When a (110)-oriented surface of pyrochlore Ru2Ca2O7 is calculated with r2SCAN, the specific surface energy is 1.3 J m-2.

We ran r2SCAN on a neutral In monovacancy (v_In) in rhombohedral In2V2N (R-3m, #166) (In-rich) and found that its ΔEf is 1.4 eV.

When a (110)-oriented surface of orthorhombic Ni2Co (Immm, #71) is calculated with r2SCAN, the WF is 5.0 eV.

When orthorhombic In2BiO3F3 (Pca2_1, #29) is calculated with r2SCAN, the ρ_calc is 7.50 g/cc, the decomposition energy (negative if stable) is 31 meV per atom and the cohesive energy of the solid is 4.19 eV atom⁻¹.

When tetragonal Ag2BaGeS4 (I-42m, #121) is calculated with r²SCAN+rVV10, the ρ_calc is 4.95 g/cc and the cohesive energy of the solid is 4.05 eV atom⁻¹. Experiment gives it a density of 4.898 g/cm³ (tetragonal, calculated from X-ray cell).

We ran r2SCAN on a (10-10)-oriented surface of hexagonal Ru3Ge (P6_3/mmc, #194) and found that its WF is 4.7 eV.

When orthorhombic Hf2KSe4 (Cmcm, #63) is calculated with r²SCAN+rVV10, the bulk modulus B0 is 34 GPa.

When tetragonal Zn2PtV5 (P-4m2, #115) is calculated with r2SCAN, the calculated band gap is 0.0 eV.